We ran PBE0@PBE on HfSnO4 [Pmmn, #59] (at 8 GPa) and found that its calculated direct band gap is 4.543 eV.